mTASK gives hexagonal tungsten diselenide [P-6m2, hexagonal] a calculated band-gap energy of 1.60 eV. Experimentally, WSe2 (P63/mmc) has a band gap of 1.2 eV (n-type).

r2SCAN+SOC predicts that orthorhombic Bi₃Pd₈Sr₄Sb [Fmm2, orthorhombic] (+1.5% biaxial strain parallel to (010)) has a calculated band-gap energy of 0.00 eV.

rev-vdW-DF2 gives 3R-Lu₂CCl₂ (uniaxially strained by +2% along [1-100], zero transverse strain) a calculated band-gap energy of 0.88 eV.

SCAN predicts that trigonal ZrSn₂S₃Te₃ [P3m1, trigonal] has a calculated band-gap energy of 0.00 eV.

HSE06 predicts that Cu7Cd [Fm-3m] (on the lattice of Cu7In) has a calculated band-gap energy of 0.00 eV.

PBEsol gives trigonal AlTa₂Ti₃C₂ [P3m1, trigonal] a calculated band-gap energy of 0.00 eV.

MN12-SX gives tetragonal InCs₂Cl₅ [P4/mmm, tetragonal] (-1% [100] uniaxial strain) a calculated band-gap energy of 3.80 eV.

PBEsol+DMFT predicts that tetragonal PdTa [P4/nmm, tetragonal] (-2% [100] uniaxial strain) has a calculated band-gap energy of 0.00 eV.

vdW-DF-cx predicts that triclinic C₅H₇N₁₁O₆ [P-1, triclinic] (at 0.5 GPa) has a calculated band-gap energy of 1.63 eV.

HISS gives Fe6InGaB [P-6] (spins ferromagnetic) a calculated band-gap energy of 0.00 eV.

GW (G₀W₀@r2SCAN) gives monoclinic MnS₆F₂ [C2/m, monoclinic] (↑↓↑↓ spin stacking of (110) planes) a calculated band-gap energy of 3.12 eV.

HSE06+D3 predicts that hexagonal arsenic trifluoride [P6₃, hexagonal] (at 4 GPa) has a calculated band-gap energy of 6.86 eV.

r2SCAN gives Si2CGe [Cm] (+1.5% biaxial strain in the (001) plane, other dimensions held) a calculated band-gap energy of 0.00 eV.

PBEsol predicts that tetragonal Nb₂Ta₅ [I4/mmm, tetragonal] has a calculated band-gap energy of 0.00 eV.

HSE06 predicts that tetragonal Al₃CuAs₂S₂ [P-4m2, tetragonal] (same cell size and shape as CuAl₃As₂Se₂) has a calculated band-gap energy of 1.99 eV.

r2SCAN-L gives monoclinic C₁₀H₁₀Br₄N₂Pt [C2/m, monoclinic] (under +4.5% shear between [001] and [010]) a calculated band-gap energy of 0.65 eV.